DFT results

Within PET-OMAD-S (machine-learned potential), ordered HfSi0.75Ge0.25 in Pm-3m is found to have a ΔHf of -0.63 eV per atom.
Sr4Pd4Au4As4BiSb3 in I4mm was studied in rVV10 (remark: doubtful: it includes the strain energy of another functional's geometry), where its ΔHf equals -0.56 eV per atom.
Within r2SCAN, Co6Ir6MoNb3 in Imm2 is found to have a ΔHf of -0.32 eV per atom.
Zr4Rh4Sb3As in P-43m was studied in r2SCAN, where its ΔHf equals -1.13 eV per atom.
Cs2GeF2Br2Cl2 in Fmmm was studied in rMS-RPBEl (remark: doubtful: it includes the strain energy of another functional's geometry), where its ΔHf equals -1.68 eV per atom.
Within SCAN+rVV10, TiSe3 in P21/m (remark: doubtful: it includes the strain energy of another functional's geometry) is found to have a ΔHf of -0.94 eV per atom.
Within TM, Nb2TiHfGe2 in I4mm (remark: doubtful: it includes the strain energy of another functional's geometry) is found to have a ΔHf of -0.67 eV per atom.
ZrLaSbO6 in P312 was studied in MACE-MPA-0 (machine-learned potential), where its ΔHf equals -2.85 eV per atom.
Ti6Pt7Al16 in Fm-3m was studied in rMS-RPBEl (remark: doubtful: it includes the strain energy of another functional's geometry), where its ΔHf equals -0.87 eV per atom.
BaKSb in F-43m was studied in PET-MAD-S 1.6 (machine-learned potential), where its ΔHf equals -1.01 eV per atom.
Cs3H2F in Immm was studied in PET-MAD-S 1.6+D3(BJ) (machine-learned potential), where its ΔHf equals -1.15 eV per atom.
Within AM05, In4P2AsSb in Amm2 (remark: doubtful: it includes the strain energy of another functional's geometry) is found to have a ΔHf of -0.15 eV per atom.
Within MACE-MPA-0 (machine-learned potential), Ag4LaMg8 in I4/mmm is found to have a ΔHf of -0.20 eV per atom.
AlNiScN in P4/nmm was studied in LDA (remark: doubtful: it includes the strain energy of another functional's geometry), where its ΔHf equals -1.20 eV per atom.
GaAl3Sr6As8 in P1 was studied in HSE06, where its ΔHf equals -1.09 eV per atom.
rhombohedral Ni3C was studied in BEEF-vdW (remark: doubtful: it includes the strain energy of another functional's geometry), where its ΔHf equals 0.08 eV per atom. Measurements on Ni3C (hexagonal, R-3c) find a formation enthalpy of 36 kJ/mol (298 K).